Calculated properties

PBEsol on r2SCAN geometries predicts that Ru in solid solution in dimolybdenum carbide (Pbcn) (chemical potentials bounded by the elemental phases or spontaneous vacancy formation, competing compounds not considered) (remark: the same calculation in r2SCAN missed its lab check; this route is in doubt) has an activation energy for Mo-vacancy-mediated diffusion at equilibrium under Mo-rich conditions, referenced to the most stable site of 5.41 eV and an equilibrium activation energy Q for diffusion via Mo vacancies in the C-rich limit, measured from its lowest-energy site of 5.10 eV.

RPBE ΔSCF on r2SCAN+rVV10 geometries predicts that a C atom (bonded to 3 H and C) of intact adsorbed EtOH on clean NiSi(010) surface (indexed in Pnma with b as the shortest axis) (coverage = 0.89/nm2) (remark: not checked against measurements; the thin slab distorts; the surface is metastable, as it has a lower form; the hole is probably overscreened in this small cell) has a core-level C 1s binding-energy shift (relative to C bonded to 3 H and C in gaseous EtOH, after adding the adsorbate-free surface's work function) of -0.52 eV.